DFT results

| compound | system | theory | remark | phonon thermal conductivity at 200 K [W/(m·K)] | phonon thermal conductivity at 400 K [W/(m·K)] | phonon thermal conductivity at 600 K [W/(m·K)] |
|---|---|---|---|---|---|---|
| 3C-silicon carbide | Zr(C) center, q = +2, Zr relaxed into a vacancy–Zr_i-like complex, phonon–electron scattering omitted, n_def = 1 × 10^20 cm^-3 | PBEsol (partly with r²SCAN force constants) + T-matrix and Boltzmann transport | the same calculation in r2SCAN missed its lab check on dopants that give free carriers; the defect's scattering is probably a little low; may not be converged in the phonon mesh; from a small supercell, whose images affect the defect strongly | 192 | 114 | 85.0 |